Calculated properties

r2SCAN molecular dynamics predicts that the recoil ejection of SO2 from the surface of monolayer of MoS2, then modified (S replaced by 2 O: 2.9 per nm²) (kick along the outward normal to the group SO2 as a whole with ligands that it shared with its neighbours, which has 1 S-O and 1 O-Mo bonds to the surface and whose S lies 0.87 Å below the highest atom, 1.40 nm² cell at 0 K) (remark: not checked against measurements; may be off, as the trajectory didn't conserve energy well; the threshold for a recoil of one of its atoms alone could be quite different) has a recoil ejection threshold of 2.52 eV and a threshold recoil energy normalized to the frozen-atom removal energy of 0.83.

r2SCAN molecular dynamics predicts that the recoil ejection of O from the surface of amorphous Si2N2O with 1.7 NH2, 3.4 OH and 3.4 NH per nm² (kick along the outward normal to the O atom, which has 2 O-Si bonds to the surface and lies 2.79 Å below the highest atom, 1.18 nm² cell at 0 K) (remark: not checked against measurements; it passes close to another atom; a learned potential made the glass) has a recoil ejection threshold of 16.6 eV and a threshold recoil energy normalized to the frozen-atom removal energy of 1.74.

r2SCAN molecular dynamics predicts that the recoil ejection of HfBr from the surface of amorphous HfO$_2$ with 2 Br substituted for each O at 2.5 per nm², from the bare surface (outward-normal kick to the whole HfBr group incl. shared ligands, 3 Hf-O, 3 Hf-Br and 1 Br-Hf bonds to the surface, Hf 1.62 Å below the highest atom, 1.19 nm² cell, 0 K) (remark: not checked against measurements; it passes close to another atom; a learned potential made the glass; the threshold for a recoil of one of its atoms alone could be quite different) has a threshold kick energy for the Hf to escape as HfBr$_4$ of 19.9 eV.

r2SCAN molecular dynamics gives the recoil ejection of Mg from the surface of clean MgO(100) surface (1.41 nm² cell at 0 K, Mg with 5 Mg-O bonds to the surface lying 0.04 Å below the highest atom, kick at 25° from the outward normal and a random open azimuth) (remark: not checked against measurements) a recoil ejection threshold of 15.8 eV and a threshold recoil energy normalized to the frozen-atom removal energy of 1.41.